The (100) surface of Sr2MnO3F (space group P4/nmm) (5.7 Å film) was studied in HSE06 (remark: not the ground state), where its IP equals 3.44 eV.
Within r2SCAN+D3(BJ), a 2D sheet of ZrTeS₄ (space group P2/m) (1 layer thick) is found to have an IP of 6.20 eV.
Within r2SCAN, a 2D sheet of HfSeTe (space group C2/m) (1 layer thick) is found to have an IP of 5.07 eV.
SrHSBr(112̄0) (space group P6₃mc) (t_film = 11.7 Å) was studied in r2SCAN, where its IP equals 6.02 eV.